First-principles data

K4Pt2TeSe3 in Cm by DFT-HSE06 => theoretical density 5.236 g/cc, mean nearest-neighbor separation 2.855 angstrom, lattice parameter a 8.510 angstrom, unit cell dimension b 9.982 angstrom, lattice parameter c 7.629 angstrom, angle β between the conventional lattice vectors a and c 116.9 degrees
Cu₆Cs₂S₂TeSe in Cm by DFT-r2SCAN => theoretical density 4.292 g/cc, mean nearest-neighbor separation 2.421 angstrom, lattice parameter a 17.17 angstrom, unit cell dimension b 5.322 angstrom, lattice parameter c 9.204 angstrom, angle β between the conventional lattice vectors a and c 122.4 degrees
Cd-Zr-Sc-Bi compound Cd₄ZrSc₃Bi₄ in I-42m by DFT-r2SCAN => theoretical density 7.991 g/cc, mean nearest-neighbor separation 3.022 angstrom, lattice parameter a 6.700 angstrom, lattice parameter c 14.00 angstrom, average bond length from Sc to its 12 closest atoms 3.184 angstrom, average bond length from Zr to its 12 closest atoms 3.191 angstrom
SnCa₂Sr₄GeTe₈ in C2/m by DFT-HSE06 => theoretical density 4.960 g/cc, mean nearest-neighbor separation 3.196 angstrom, lattice parameter a 15.94 angstrom, unit cell dimension b 9.183 angstrom, lattice parameter c 9.207 angstrom, angle β between the conventional lattice vectors a and c 125.3 degrees
Sr₂Sb₂O₂Te₃ in C2/m by DFT-HSE06 => theoretical density 5.590 g/cc, mean nearest-neighbor separation 2.453 angstrom, lattice parameter a 14.22 angstrom, unit cell dimension b 4.224 angstrom, lattice parameter c 9.727 angstrom, angle β between the conventional lattice vectors a and c 122.0 degrees
Ce-Cu-Pt-In compound Ce₂CuPtIn in Pmc2₁ by DFT-r2SCAN => theoretical density 9.626 g/cc, mean nearest-neighbor separation 2.826 angstrom, lattice parameter a 3.782 angstrom, unit cell dimension b 7.719 angstrom, lattice parameter c 7.724 angstrom, average bond length from Pt to its 9 closest atoms 2.964 angstrom
Sc4Pd4SnPb in P4/m by DFT-r2SCAN => theoretical density 8.058 g/cc, mean nearest-neighbor separation 2.798 angstrom, lattice parameter a 7.601 angstrom, lattice parameter c 3.322 angstrom, average bond length from Sn to its 14 closest atoms 3.177 angstrom, average bond length from Pb to its 14 closest atoms 3.230 angstrom
HfZr₅Si₃ (hafnium zirconium silicide) in Amm2 by DFT-r2SCAN => theoretical density 6.747 g/cc, mean nearest-neighbor separation 2.772 angstrom, lattice parameter a 3.775 angstrom, unit cell dimension b 12.74 angstrom, lattice parameter c 7.356 angstrom, average bond length from Hf to its 11 closest atoms 3.020 angstrom